DFT results

Task: estimate the HSE06 ΔSCF on r2SCAN+rVV10 geometries result for a surface Al atom (bonded to 3 N, and to N of the adsorbate; 1.6 Å below the adsorbate-free surface's top heavy atom; one of 2 alike) beside intact adsorbed Hf(NMe2)4 on AlN(0001), with three F for every four top Al atoms (coverage 1.00 per nm²) (remark: its lab check passed, but had no case like this; the slab has an unscreened polarization field; partly dissociated, with a bond stretched by over 18%; the slab's own field lowers the top's lines by roughly 0.55 eV against the substrate's; its calibration, in a metal, may not carry over; a bond of the surface opens).
Answer: Al 2p3/2 BE (vs. E_vac of the adsorbate-free surface, one-point calibration to experiment) 80.13 eV

Task: estimate the PBEsol ΔSCF on r2SCAN+rVV10 geometries result for a surface Al atom (bonded to 6 Al, and to 2 O of the adsorbate; 0.4 Å above the adsorbate-free surface's top heavy atom) beside reacted H2O2 (split into H2O (on Al) and O (on Al)) on clean Al(111) (coverage = 0.91/nm2) (remark: its lab check passed, but had no case like this; other products may be lower).
Answer: Al 2p3/2 core-level binding energy relative to EF (calibrated against one experimental peak) 73.61 eV and EB(Al 2p3/2) − EB(substrate Al 2p3/2) 0.97 eV

Q: What does r2SCAN ΔSCF on r2SCAN+rVV10 geometries give for a surface Al atom (bonded to 5 O; 2.5 Å below the adsorbate-free surface's top heavy atom) beside reacted InMe3 (split into C2H6In (on O) and CH3 (on Al)) on clean surface of Al2O3 in the amorphous phase (coverage = 0.90/nm2) (remark: its lab check passed, but had no case like this; one small patch, and a learned potential made the glass; its calibration, in a metal, may not carry over; other products may be lower)?
A: The Al 2p3/2 BE (vs. E_vac of the adsorbate-free surface, one-point calibration to experiment) is 80.54 eV.